Simulation summary

HISS run on interstitial O near the interface of monoclinic ZrO2(001) on amorphous SiO2, 2.4 Å into the monoclinic ZrO2 from interface 1, bonded to 1 O at charge +2, bonded to 1 Si + 1 Zr at charge -2 (remark: one site in one model; a metastable level in HSE06; the defect moves or rebonds away from this site; the same calculation in HSE06 missed its lab check) finished: CTL (+1/0) relative to the m-ZrO₂ VBM = 1.66 eV, CTL (0/-1) relative to the m-ZrO₂ VBM = 3.05 eV, CTL (-1/-2) relative to the m-ZrO₂ VBM = 2.49 eV
LAK ΔSCF on r2SCAN geometries run on amorphous In-Ga-Zn oxide (In:Ga:Zn = 5:1:6), Zn atom (neighbours O at 1.94, 1.98 and 2.03 Å; H at 1.74 Å; nearest metal Zn at 3.01 Å; 1.74 Å from the defect) at an O vacancy holding one H (charge +1; as H on metal; the missing O was bonded to 4 Zn; nearest metals Zn at 1.9 Å, Zn at 1.9 Å, Zn at 1.9 Å, Zn at 2.2 Å and Ga at 3.4 Å) (remark: not checked against measurements; a learned potential made the glass; without the cell's charged background, about 0.2 eV higher per unit of positive charge) finished: Zn 2p core-level binding energy shift relative to the Zn average in the defect-free film = 0.28 eV
ωB97M-V/C-PCM//B3LYP-D4 run on aqueous cleavage of the Si-O bond of Si(NH2)2(OH)-OSiH3 (a cluster model of silicon oxynitride) by HO2⁻ (keeping its O-O bond), 3 further explicit waters, etchant at 1 mol/L, an alternative to the lowest path found, associative path (remark: this method missed its lab check) finished: ΔG‡(25 °C, largest rise from reactants or any earlier minimum) = 47.4 kJ mol⁻¹
HSE06 on r2SCAN geometries run on a-InGaO (In:Ga = 1:5), O atom (bonded to 1 In and 2 Ga; 3.34 Å from the defect) at interstitial H (charge +1; as a hydroxyl; nearest metals Ga at 2.4 Å, Ga at 2.6 Å, Ga at 2.9 Å, Ga at 2.9 Å and In at 3.1 Å) (remark: such values missed their lab check; a learned potential made the glass; includes a lasting rearrangement of the glass) finished: ¹⁷O quadrupole coupling constant (C_Q) = -3.96 MHz
r2SCAN+rVV10 run on hydrogenated amorphous silicon carbide (a-SiC:H, 42 at.% H, Si₄₀C₄₄H₆₀ cell), reaction Si-H + H2S → Si-SH + H2 of one molecule with one Si-H bond, at one 1.48 Å bond picked as typical, with the attacked Si bonded to 1 H, 1 C and 2 Si, and the leaving H to 1 Si, with the molecule beside it, before it reacts (remark: the glass is a bond-switching model) finished: Bader charge on the attacked Si atom = 1.01 e, Bader charge of the leaving hydrogen = -0.66 e, AIM charge on the sulfur atom from the reactant molecule = 0.02 e, partial charge (Bader) on the transferred H = -0.01 e
r2SCAN run on amorphous indium gallium zinc oxide with an atomic ratio of In:Ga:Zn = 1:1:4, O atom (bonded to 2 In and 1 Zn; to 2 In and 2 Zn without the defect; 2.67 Å from the defect) at an O vacancy holding two H (charge +2; as one H on metal and a hydroxyl; the missing O was bonded to 1 In, 1 Ga and 2 Zn; nearest metals Ga at 1.9 Å, Zn at 2.0 Å, In at 2.6 Å, Ga at 3.3 Å and Zn at 3.5 Å) (remark: such values missed their lab check; a learned potential made the glass; the structure isn't a minimum in HSE06) finished: ¹⁷O quadrupole coupling constant (C_Q) = 5.29 MHz, η (EFG) = 0.74
r2SCAN+rVV10 run on antipolar o-Hf₀.₅Zr₀.₅O₂ (011) film (Pbca, freestanding, 8 cation layers thick), indexed on a 10.0 × 5.2 × 5.1 Å cell, Hf and Zr in alternate planes, with 3 H2O taken up on each face per 73 Å² cell (remark: not checked against measurements) finished: formation energy relative to monoclinic P21/c bulk and gas-phase H₂O at 0 K = 217.9 meV per cation, bulk energy difference ΔE, parent phase minus monoclinic (P21/c) phase = 21.6 meV per cation
r2SCAN run on reduced-density amorphous InGaZnO₄ (ρ = 5.53 g cm⁻³), In atom (neighbours O at 2.04, 2.13, 2.13, 2.17 and 2.17 Å; nearest metal Zn at 3.01 Å; 4.26 Å from the defect) at an O vacancy with one H 2.6 Å away (charge 0; as H on metal; the missing O was bonded to 1 Ga and 3 Zn; the metals nearest to the vacant site are Ga at 2.0 Å, Zn at 2.3 Å, Zn at 2.6 Å, Zn at 2.8 Å and Zn at 3.3 Å) (remark: not checked against measurements; a learned potential made the glass; the structure isn't a minimum in HSE06; it may ionize in a larger cell; this method's Ga and In couplings were 30 to 70% too small in two measured radicals; the isotropic part lacks core polarization; this form is never the stable one in HSE06) finished: ¹¹⁵In isotropic hyperfine coupling constant = 278 MHz, smallest-magnitude principal value of the ¹¹⁵In hyperfine tensor = 275 MHz, ¹¹⁵In hyperfine interaction along the principal axis of second-strongest coupling = 276 MHz, ¹¹⁵In hyperfine interaction along the principal axis of strongest coupling = 283 MHz
HSE06 run on monoclinic HfO2 (P21/c), Al on Hf's site next to W on Hf's site, in its lowest form at each charge (remark: the supercell may bias an open shell's anisotropy; its two charges lie on unlike sites or axes; not checked against measurements) finished: defect level E(+1/0) − Ev, hydrostatic strain with ΔV/V₀ = -1.5% = 3.226 eV, defect level E(+1/0) − Ev, hydrostatic strain with ΔV/V₀ = +1.5% = 3.242 eV, thermodynamic transition level ε(+1/0) relative to the valence band maximum under -2% biaxial strain in the (001) plane = 3.315 eV, thermodynamic transition level ε(+1/0) relative to the valence band maximum under +2% biaxial strain in the (001) plane = 3.274 eV, defect level E(+1/0) − Ev, uniaxially stressed along [100] to -1% strain = 3.270 eV, defect level E(+1/0) − Ev, uniaxially stressed along [100] to +1% strain = 3.173 eV
HSE06 run on interstitial H atom near the interface of an Al₂O₃ layer on Ge(001), 5.8 Å into the amorphous Al2O3 from interface 2, the lower (001) face of Ge against Al2O3, bonded to 1 O at charge +1, bonded to 2 Al at charge -1 (remark: one site in one model; one charge is only metastable; includes a wider rearrangement of the stack; its depth differs with its charge; this method missed its lab check) finished: E(+1/-1) − EV, with EV of Ge = 1.74 eV, E_CBM(Ge) − ε(+1/-1) = -1.07 eV, +1/-1 CTL referenced to the VBM of amorphous Al₂O₃ = 4.01 eV, trap level (+1/-1) below EC of a-Al₂O₃ = 1.43 eV
rev-vdW-DF2 run on adsorbed atomic H on Al/Sc-terminated, (111)-oriented Al₃Sc predosed with I to a coverage of 6.0 × 10¹⁴ atoms/cm², 1.16 nm² cell (remark: this method missed its lab check on clean surfaces) finished: H₂(g)-referenced formation energy = -0.30 eV, adsorption energy penalty vs. the clean surface (positive = weaker binding) = 0.13 eV
HISS + transition-state theory with r2SCAN prefactors run on F on O's site in amorphous In-Zn oxide (In:Zn = 1:5), mean over sites (remark: a learned potential made the glass; not checked against measurements; a lower hop is often missed; one hop doesn't show how mobile it is) finished: log10 ν for the lowest-barrier F move to another site, ν in s⁻¹, q = +1, at 100 °C = -9.6, log10 ν for the lowest-barrier F move to another site, ν in s⁻¹, q = +1, at 250 °C = -3.1, log10 ν for the lowest-barrier F move to another site, ν in s⁻¹, q = +1, at 400 °C = 0.4